Simulation summary

Formula, Space group, Case, Functional, Result
Mn2Cl2BrI, R3m, -, r²SCAN+rVV10, directional harmonic mean hole mass ⟨1/m_h*⟩⁻¹ 0.647 m_0; highest spin magnetic moment among all atomic sites 4.536 μ_B
Al2SSe2, "I41md, #109", uniaxial [110] strain of -1.2%, rSCAN, directional harmonic mean hole mass ⟨1/m_h*⟩⁻¹ 0.555 m_0